First-principles data

DFT (PBEsol) predicts that Ba2CaTi3O9 (P4/mmm) has a formation energy per atom of -3.21 eV per atom.

DFT (r2SCAN) gives TaVN2 (Pmm2) (remark: doubtful: it includes the strain energy of another functional's geometry) a formation energy per atom of -1.31 eV per atom.

RPBE gives RuMnO4 (Cmmm) (remark: doubtful) a formation energy per atom of -1.33 eV per atom.

DFT (PBEsol) gives Ru2CoRh (Pmm2) (remark: not the ground state) a formation energy per atom of 0.07 eV per atom.

WC predicts that CdIn2HfO6 (P-6m2) (remark: doubtful: it includes the strain energy of another functional's geometry) has a formation energy per atom of -1.83 eV per atom.

DFT (PBEsol) gives ordered Al0.5Ga0.5BN2 (P-42m) a formation energy per atom of -0.90 eV per atom.

DFT (PBEsol) predicts that In2GaAlSe6 (R3) has a formation energy per atom of -0.53 eV per atom.

SevenNet-l3i5 (machine-learned potential) predicts that PbHfO3 (I4/mcm) has a formation energy per atom of -2.57 eV per atom.

PET-OMat-S (machine-learned potential) gives RuCu3 (R-3m) a formation energy per atom of 0.16 eV per atom.

PET-OMat-S (machine-learned potential) gives GdPtHgZn (F-43m) a formation energy per atom of -0.52 eV per atom.

MACE-MPA-0 (machine-learned potential) gives InPO3 (R3m) (remark: doubtful: it includes the strain energy of another functional's geometry) a formation energy per atom of -1.61 eV per atom.

SevenNet-0 (machine-learned potential) predicts that Zr6C5N (P-3m1) has a formation energy per atom of -1.02 eV per atom.

r2SCAN+rVV10 predicts that Sc2O2Se (I4/mmm) has a formation energy per atom of -3.23 eV per atom.

DFT (r2SCAN) predicts that ordered Ta0.5Nb0.5HfSi2 (Pmmm) has a formation energy per atom of -0.35 eV per atom.

DFT (PBEsol) predicts that ordered Hg0.25Zn0.75S (P3m1) has a formation energy per atom of -0.65 eV per atom.

DFT (r2SCAN) gives TiBiCo2O6 (R3) (remark: doubtful: it includes the strain energy of another functional's geometry) a formation energy per atom of -1.73 eV per atom.

DFT (LDA) predicts that a freestanding sheet of GeSSe has a formation energy per atom of -0.20 eV per atom.

DFT (PBE) predicts that TaWSi2 (R-3m) has a formation energy per atom of 0.27 eV per atom.

PBE+U predicts that Rb2VOF5 (Cmcm) has a formation energy per atom of -2.99 eV per atom.

PBE+D3(BJ) gives NbSSe (P3m1) a formation energy per atom of -1.00 eV per atom.

MACE-MPA-0 (machine-learned potential) predicts that FeRhPd2 (Fm-3m) has a formation energy per atom of 0.12 eV per atom.

DFT (PBE) predicts that ordered SrAuSi0.5Ge0.5 (Pmm2) (remark: doubtful: it includes the strain energy of another functional's geometry) has a formation energy per atom of -0.65 eV per atom.

DFT (PBE) predicts that RbAg3O2 (P-3m1) has a formation energy per atom of -0.38 eV per atom.

DFT (PBE) predicts that Ba2RuSnO6 (P4/mmm) (remark: doubtful: it includes the strain energy of another functional's geometry) has a formation energy per atom of -1.92 eV per atom.

PET-MAD-S 1.6 (machine-learned potential) predicts that Pb3Si2C3 (Pm) has a formation energy per atom of 0.78 eV per atom.

DFT (PBEsol) gives Lu2GaAlO6 (Cm) a formation energy per atom of -3.01 eV per atom.

DFT (PBEsol) predicts that InAl5As6 (Pmm2) has a formation energy per atom of -0.39 eV per atom.

SevenNet-l3i5 (machine-learned potential) predicts that CsLaTi2Se6 (P-6m2) has a formation energy per atom of -1.25 eV per atom.

rSCAN gives TiP (P63/mmc) (remark: doubtful: it includes the strain energy of another functional's geometry) a formation energy per atom of -1.33 eV per atom. In experiments on TiP (P63/mmc), the formation enthalpy is -283 kJ/mol, or -1.47 eV/atom (hexagonal, 298 K).

PET-OMAD-S (machine-learned potential) predicts that InGaSe3 (P6_3/mmc) has a formation energy per atom of -0.36 eV per atom.

DFT (PBE) gives ordered Nb0.8Ta0.2N (R-3m) a formation energy per atom of -1.03 eV per atom.

PW91 gives TaSiC2 (R3m) (remark: doubtful: it includes the strain energy of another functional's geometry) a formation energy per atom of 0.05 eV per atom.